First-principles data

PuBO₃ (space group P2₁/m) by r2SCAN+U → theoretical energy band gap 1.61 eV
CuRbCsAs (space group P2₁/m) by HSE06 → theoretical energy band gap 1.56 eV
PuLi₃Sb₂ (space group P3̄m1) by HSE06 → theoretical energy band gap 0.45 eV
ordered KI₀.₃₇₅Br₀.₁₂₅Cl₀.₅ (space group R3̄m) by HSE06 → theoretical energy band gap 5.03 eV
Rb4LaCe3S8 (space group R-3m) by HSE06 → theoretical energy band gap 3.00 eV
V₄FeO₁₂ (space group P1) by HSE06 → theoretical energy band gap 2.71 eV
PuTl₃Na₂O₆ (space group C2/m) by r2SCAN+U → theoretical energy band gap 1.35 eV
RuRhBaO₆ (space group P312) by HSE06 → theoretical energy band gap 1.02 eV